Computed values

compound	case	method	remark	log₁₀[k∞(100 °C)/(cm³ molec⁻¹ s⁻¹)]	log₁₀[k∞(200 °C)/(cm³ molec⁻¹ s⁻¹)]	log₁₀[k∞(300 °C)/(cm³ molec⁻¹ s⁻¹)]	log₁₀[k∞(400 °C)/(cm³ molec⁻¹ s⁻¹)]
gas-phase oxidative addition NbCp(CO)3 + SiH2Cl2 → Nb(SiH2Cl)CpCl(CO)3	-	transition-state theory with Eckart tunneling on PW6B95-D3(BJ)//ωB97X-D3(BJ)	the same calculation in ωB97M-V missed its lab check on rates; part of the path wasn't followed, so the barrier may be higher; overstated, as the saddle lies below the reactants; may be far slower at low pressure	-12.1	-12.9	-13.4	-13.7
gas-phase ligand exchange Ni(acac)2 + SiH3N(CH3)2 → Ni(N(CH3)2)(acac) + SiH3OC(CH3)(CHC(CH3)(O))	acac: acetylacetonate	transition-state theory with Eckart tunneling on r2SCAN-D4//ωB97X-D3(BJ)	not checked against measurements; a ground state's spin is unsure; a far lower saddle may exist	-24.7	-23.1	-22.1	-21.3